{"formula": "L12 LiAl₃", "xc": "r²SCAN", "ΔEf [eV/atom]": -0.08}
{"formula": "Y2Zn3Ge", "sg": "Pmc21", "case": "(011) surface", "xc": "r²SCAN", "r²SCAN adsorption energy E_ads of molecularly adsorbed N₂ [eV]": -0.47}
{"formula": "Y₈VNi₇Bi₈ (210)", "sg": "No. 216", "xc": "r²SCAN", "remark": "may be polar", "surface energy per unit area [J m-2]": 1.20}
{"formula": "wurtz-stannite Ag₂CdSiS₄", "case": "C interstitial", "xc": "r2SCAN, against HSE06's band edges", "position of the defect's donor level below E_CBM [eV]": 1.88, "acceptor charge transition level referenced to the VBM [eV]": 1.67, "deepest defect energy level (above the VBM or below the CBM, whichever is closer) [eV]": 0.53}
{"formula": "Sc₂IrO₆ (101̄1)", "sg": "No. 150", "xc": "r²SCAN", "VBM depth below vacuum [eV]": 6.15}
{"formula": "PbMg₁₄FeSi₈O₃₂", "sg": "No. 2", "xc": "r2SCAN+U", "shear modulus μ [GPa]": 74, "E [GPa]": 187}
{"formula": "Cu₃HfTe₄ (211)", "sg": "No. 215", "xc": "r²SCAN", "surface energy per unit area [J m-2]": 0.50}
{"formula": "LaP₃O₉", "sg": "No. 20", "xc": "r²SCAN", "optical dielectric constant calculated with r2SCAN": 2.67}